First-principles data

With r²SCAN, we obtain for TaNbO5 in P2/m a unit-cell parameter a of 6.220 angstrom, a cell length b of 3.787 angstrom, a unit-cell edge length c of 7.341 angstrom, a mass per unit volume of 6.797 g/cc, a mean nearest-neighbor separation of 1.952 angstrom and a lattice angle β of the conventional cell of 90.42 degrees.